Compound  System  Theory  Remark  Energy of reaction of ½Cl<sub>2</sub> with the oxygen vacancy of charge 0 to give a filled site of charge +1 (Fermi level at the bottom of the conduction band, negative if energetically favourable) [eV]  Energy of reaction of ½Cl<sub>2</sub> with the oxygen vacancy of charge +2 to give a filled site of charge +1 (Fermi level at the bottom of the conduction band, negative if energetically favourable) [eV]
O-site Cl dopant in low-density a-InGaZnO<sub>4</sub> (4.75 g/cc)  parent site O, CN = 3: Zn (2.06 Å), In (2.07 Å), In (2.09 Å)  DD-PBE0  a learned potential made the glass; not checked against measurements; one site in one model  -0.95  -3.35